Computed values

r2SCAN + spin-orbit coupling run on Cu2MgSiSe2S2 [C2, no. 5], electron carriers finished: Seebeck coefficient at 900 K (doping 1e+18 per cm³) = -468 μV/K, Seebeck coefficient at 900 K (doping 1e+19 per cm³) = -278 μV/K, Seebeck coefficient at 900 K (doping 1e+20 per cm³) = -145 μV/K
r2SCAN + spin-orbit coupling run on Ag4HgGe2S7 [Cc, no. 9] (remark: The undoped crystal's own electrons and holes change the coefficient by 10 μV/K or more up to 10¹⁹ per cm³ at 900 K, and the second set's often at heavier doping and lower temperature too. Those values, of which some even have their sign reversed, hang on the gap, and on giving electrons and holes the same relaxation time. r2SCAN usually makes a gap too narrow. HSE06 gives these bands a gap of 1.62 eV) finished: undoped conductivity over relaxation time (best conducting, 600 K) = 0.0011 ×10¹⁸ per Ω m s, undoped conductivity over relaxation time (best conducting, 900 K) = 0.038 ×10¹⁸ per Ω m s, undoped conductivity over relaxation time (second, 600 K) = 0.00085 ×10¹⁸ per Ω m s, undoped conductivity over relaxation time (second, 900 K) = 0.029 ×10¹⁸ per Ω m s, undoped conductivity over relaxation time (third, 600 K) = 0.00085 ×10¹⁸ per Ω m s, undoped conductivity over relaxation time (third, 900 K) = 0.029 ×10¹⁸ per Ω m s